First-principles data

HSE06 predicts that B on Be's site in wurtzite BeO in P63mc (net spin 0 μB at charge -3 and 1 μB at charge -4, in a metastable form at charge -3) (remark: the same atoms are lower as another defect; an unsure charge correction; such values missed their lab check) has an emission bandwidth at 0 K for hole capture by a center of charge -4 of 0.73 eV.
LAK on r²SCAN geometries gives an O atom (bonded to 2 Ga and 1 Zn; 3.95 Å from the defect) at an O vacancy (charge +2; the missing O was bonded to 3 Ga; nearest metals Ga at 1.9 Å, Ga at 2.2 Å, Ga at 2.3 Å, Ga at 3.0 Å and Ga at 3.5 Å) in amorphous Ga-Zn-O with Ga:Zn = 5:1 (remark: such values missed their lab check; a learned potential made the glass) a ¹⁷O C_Q of 4.62 MHz.
transition-state theory with Eckart tunneling on ωB97M-V//ωB97X-D3(BJ) predicts that the gas-phase formation of SiCl(NH2)3 and HCl from SiCl2(NH2)2 and NH3 by protonolysis (remark: this method missed its lab check on rates) has a log10 of the per-collision reaction probability at 100 °C in the high-pressure limit of -6.3, a log10 of the per-collision reaction probability at 200 °C in the high-pressure limit of -5.9, a log10 of the per-collision reaction probability at 300 °C in the high-pressure limit of -5.7 and a log10 of the per-collision reaction probability at 400 °C in the high-pressure limit of -5.6.
HSE06 on r²SCAN geometries predicts that an O atom (bonded to 1 In, 1 Ga and 1 Zn; 2.57 Å from the defect) at an O vacancy holding two H (charge 0; as two H on metals; the missing O was bonded to 1 In, 1 Ga and 1 Zn; nearest metals Ga at 1.7 Å, Zn at 2.1 Å, In at 2.3 Å, Ga at 3.3 Å and Ga at 3.7 Å) in amorphous In-Ga-Zn oxide (In:Ga:Zn = 1:4:1) (remark: such values missed their lab check; a learned potential made the glass; the sign means little, as η is near 1) has a ¹⁷O C_Q of -4.45 MHz.
transition-state theory with Eckart tunneling on PBE0-D3(BJ)//ωB97X-D3(BJ) gives the gas-phase ligand exchange VOCl3 + Al(N(CH3)2)3 → VO(N(CH3)2)Cl2 + Al(N(CH3)2)2Cl (remark: not checked against measurements; one step's saddle wasn't found in DFT; overstated, as the saddle lies below the reactants) a log₁₀ of the rate coefficient in cm³ molecule⁻¹ s⁻¹ at 100 °C in the high-pressure limit of -11.0, a log₁₀ of the rate coefficient in cm³ molecule⁻¹ s⁻¹ at 200 °C in the high-pressure limit of -12.2, a log₁₀ of the rate coefficient in cm³ molecule⁻¹ s⁻¹ at 300 °C in the high-pressure limit of -12.9 and a log₁₀ of the rate coefficient in cm³ molecule⁻¹ s⁻¹ at 400 °C in the high-pressure limit of -13.4.
HSE06 ΔSCF on r²SCAN+rVV10 geometries gives a Se atom (bonded to 2 H, and to Hf of the surface) of intact adsorbed H2Se on amorphous HfO2 bearing 6.7 OH groups per square nanometer (at a coverage of 0.84/nm²) (remark: its lab check passed, but had no case like this; one small patch, and a learned potential made the glass; its calibration, in a metal, may not carry over) a BE(Se 3d5/2) relative to E_vac of the surface prior to adsorption (single-line experimental calibration) of 61.08 eV.
PBE0-D3(BJ)/SMD//B3LYP-D4 predicts that the aqueous cleavage of the Si-N bond of the silicon oxynitride cluster model Si(OSiH3)2(NH2)-NHSiH3 by HF2⁻ with NH4⁺ (3 additional explicit water molecules, 1 M preassociated etchant, associative pathway) (remark: this method missed its lab check; the change with temperature is unreliable; probably overstates the barrier, as another protonated group would leave first; ωB97M-V's Si-N barriers are far below those from measured etch rates) has a log10(k_Eyring/s⁻¹) per bond at 80 °C with 1 mol/L pre-associated etchant of 6.4.
HISS predicts that In-on-Hf substitutional defect near the amorphous HfO2/amorphous In3GaZn2O8 heterointerface (a-HfO2 side, 5.7 Å from interface 1, site with 6 O nearest neighbors) (remark: one site in one model; the glass itself may hold the carrier; the same calculation in HSE06 missed its lab check) has an E(0/-1) − E_V, with E_V of amorphous In3GaZn2O8 of 0.24 eV.
PBEsol on HSE06 geometries predicts that the (N(i) + Ga(Al)) complex in wurtzite AlN in No. 186 (charge +2, spin 1/2, about C1 symmetry, nucleus: Al with 4 N at 1.83 to 2.00 Å, 2.48 Å from the atom with the most spin) has a quadrupole coupling constant C_Q(²⁷Al) of 20.4 MHz and a spin-up minus spin-down electron count in the atom's Voronoi cell of 0.023 electrons.
BEEF-vdW on rescaled rev-vdW-DF2 geometries gives an interstitial H atom beneath the Ru(10-11) surface (H coverage of 1.5 atoms/nm², most favorable site 2.15 to 4.3 Å beneath the surface) an incorporation energy of H with μ_H = ½ E(H2) (gas-phase molecule, negative if exothermic) of 0.47 eV.
optB88-vdW//rev-vdW-DF2 gives (CH3)2NNH2 on Cp-precovered Ir(111) (1.9 Cp/nm²) (cell cross-section 1.61 nm^2) (remark: the same calculation in rev-vdW-DF2 missed its lab check on clean surfaces; the layer has a lower arrangement that the search missed) a binding energy to the surface (negative if bound) of -1.42 eV.
transition-state theory with Eckart tunneling on ωB97M-V//ωB97X-D3(BJ) predicts that the vapor-phase oxidative addition (OA) step IrCl3 + CH3CH2I → Ir(C2H5)Cl3I (remark: this method missed its lab check on rates; part of the path wasn't followed, so the barrier may be higher; needs a change of spin, so may be far slower; another path, which needs no crossing of spins, may set the rate; overstated, as the saddle lies below the reactants; may be far slower at low pressure; strong spin-orbit coupling is left out; backside and radical paths weren't searched) has a decadic logarithm of the fraction of reactive collisions for the singlet pathway in the infinite-pressure limit at 100 °C of -5.4, a decadic logarithm of the fraction of reactive collisions for the singlet pathway in the infinite-pressure limit at 200 °C of -5.6, a decadic logarithm of the fraction of reactive collisions for the singlet pathway in the infinite-pressure limit at 300 °C of -5.8 and a decadic logarithm of the fraction of reactive collisions for the singlet pathway in the infinite-pressure limit at 400 °C of -5.9.
r²SCAN gives diffusion of the Co vacancy along the Σ5 (310)[001] symmetric tilt grain boundary in fluorite CoSi2 (remark: not checked against measurements) a lowest activation energy for migration along the boundary minus that in the bulk of -0.02 eV.
r²SCAN+rVV10 predicts that Be-doped polar orthorhombic ZrO2 (Pca2₁) with Be on 3.12% of cation sites and charge-compensating vacancies on 1.56% of O sites ((001)-oriented film at 0% epitaxial strain, biaxial, one Zr31BeO63 special quasirandom structure, uniform switching through the Pbcm phase, oxygen ions passing through the cation planes) (remark: this method missed its lab check; real films switch at far lower fields) has an intrinsic E_c from the steepest slope of the path (forward) of 22.5 MV/cm and a backward-switching intrinsic E_c, from the steepest gradient of the energy–polarization path of 12.9 MV/cm.
LAK with a full core hole on r²SCAN geometries gives an O atom (neighbours Ga at 1.88 Å (which has 4 O), In at 2.07 Å (4 O), Zn at 2.09 Å (4 O), Ga at 2.11 Å (5 O); 2.47 Å from the defect) at an O vacancy (charge +2; the missing O was bonded to 2 In, 1 Ga and 1 Zn; nearest metals Ga at 2.1 Å, In at 2.3 Å, Zn at 2.6 Å, In at 3.1 Å and Zn at 3.3 Å) in amorphous multicomponent oxide with In, Ga and Zn cations in a mole ratio of 1:2:1 (broadened by 1 eV, energy scale aligned to the experimental peak of ZnO) (remark: not checked against measurements; a learned potential made the glass) a X-ray absorption cross-section σ at O K-edge peak 1 of 3 of 1.19 Mb, an absolute height of the 2nd of 3 peaks in the oxygen K-edge absorption spectrum of 0.52 Mb and an O K-edge XANES intensity at the top of peak 3 of 3 (as a cross section) of 0.36 Mb.
ωB97M-V//r²SCAN+rVV10 predicts that H2 adsorbate on a clean In0.5Ga0.5As(110) substrate (non-dissociative adsorption, θ = 0.69 nm⁻²) (remark: the same calculation in r2SCAN+rVV10 missed its lab check; the alloy is an ordered stand-in) has a ΔE_ads (negative means binding) of -0.12 eV.
r²SCAN gives layered hexagonal (held flat) AlN with Dy on 25% of the cation sites (stress-free, one quasi-random Al36Dy12N48 cell) (remark: not checked against measurements) a lattice parameter a of 3.458 Å and a lattice parameter c of 4.503 Å.
CCSD(T)//ωB97X-D3(BJ) predicts that the gas-phase formation of V(HCOO)Cl3 and HCl from VCl4 and HCOOH by protonolysis (remark: the same calculation in ωB97M-V missed its lab check on transition metals' reaction enthalpies) has a reaction enthalpy ΔH_r (298 K) of 15.3 kJ/mol.
DD-PBE0 on HSE06 geometries predicts that the (Li(i) + Mg(Si)) complex in alpha-quartz O2Si (charge 0, spin 1/2, about C1 symmetry, nucleus: Mg with 4 O at 1.83 to 1.99 Å and 1 Li at 2.60 Å, part of the defect, 1.99 Å from the atom with the most spin) (remark: the isotropic part lacks core polarization) has an isotropic HFCC of magnesium-25 of 2.67 MHz and an anisotropic ²⁵Mg hyperfine coupling constant b (A∥ = a + 2b) of -0.28 MHz.
r²SCAN gives an In atom (bonded to 5 O; to 6 O without the defect; 2.71 Å from the defect) at an O vacancy (charge +2; the missing O was bonded to 2 In, 1 Ga and 1 Zn; nearest metals Ga at 2.1 Å, Zn at 2.4 Å, In at 2.4 Å, In at 2.7 Å and Ga at 3.0 Å) in amorphous In-Ga-Zn oxide (In:Ga:Zn = 2:1:2) (remark: such values missed their lab check, which had only other elements; a learned potential made the glass; includes a lasting rearrangement of the glass) a ¹¹⁵In NMR quadrupolar coupling parameter C_Q of -212 MHz and a η_Q of 0.34.
LC-ωPBE-D3(BJ)/SMD//B3LYP-D4 predicts that the HF-induced Si-Si cleavage of the SiGe model cluster Si(OH)3-Si(SiH3)(GeH3)2 in water (associative attack at 1 molar etchant, with 3 more water molecules included explicitly) (remark: this method missed its lab check) has a Gibbs free energy of association of the separated reactants into the reactant complex at 25 °C of 13.6 kJ/mol, a Gibbs free energy of the first transition state (Si-F bond formation and H transfer) relative to the separated reactants at 25 °C of 55.5 kJ/mol, a Gibbs free energy of the first intermediate (adduct) relative to the separated reactants at 25 °C of 43.0 kJ/mol, a free energy of the second transition state (Si–Si bond breaking) with respect to the isolated reactants at 25 °C of 74.4 kJ/mol, a G_rel of intermediate 2 after bond scission and attachment of a new group to the center (25 °C, reference: separated reactants) of 58.0 kJ/mol and a Gibbs free energy of the product complex relative to the separated reactants at 25 °C of -86.0 kJ/mol.
r²SCAN predicts that a Ga atom (bonded to 4 O; 3.62 Å from the defect) at an O vacancy (charge 0; the missing O was bonded to 3 Ga; nearest metals Ga at 1.4 Å, Ga at 1.7 Å, Ga at 2.3 Å, Ga at 3.0 Å and Ga at 3.6 Å) in amorphous Ga2O3 (remark: not checked against measurements; a learned potential made the glass; with the core hole its sign may differ) has an initial-state Ga 1s core-level binding energy shift relative to the Ga average in the defect-free film of 0.03 eV and an initial-state Ga 1s core-level binding energy shift relative to the same atom in the defect-free structure of -0.19 eV.
HISS gives substitutional V at the Si site near the interface between SiO2 and the polar faces of 4H-SiC (1.3 Å into the 4H-SiC from interface 2, the C face, (000-1), of 4H-SiC against SiO2, at a site bonded to 4 C, Fermi level at the VBM of 4H-SiC, against bcc V and Si) (remark: one site in one model; includes a wider rearrangement of the stack; not converged with the cell's size; a hybrid's energy for a metal is a doubtful reference; not checked against measurements) an E_form(q = -2) of 7.91 eV and an E_form(q = -3) of 11.41 eV.
LAK on r²SCAN geometries predicts that a Ga atom (bonded to 4 O; 3.79 Å from the defect) at interstitial H (charge +1; as a hydroxyl; nearest metals Ga at 2.3 Å, Ga at 2.6 Å, Ga at 2.7 Å, Ga at 3.1 Å and Ga at 3.3 Å) in amorphous Ga-Zn oxide (Ga:Zn = 2:1) (remark: such values missed their lab check; a learned potential made the glass; includes a lasting rearrangement of the glass) has a ⁷¹Ga quadrupolar coupling constant C_Q of -15.7 MHz.